formula & symmetry & case & functional & remark & ε(0/-1) − E$_{VBM}$ in the bulk [eV] \\
\hline
Si (silicon) & Fd$\bar{3}$m & La interstitial at the 90° Shockley partial dislocation, Burgers vector 1/6⟨112⟩, line along ⟨110⟩, glide plane (111), core structure: glide set, with the double-period reconstruction, one defect per 15.4 Å of line & HSE06 on r2SCAN geometries & not checked against measurements & 1.00 \\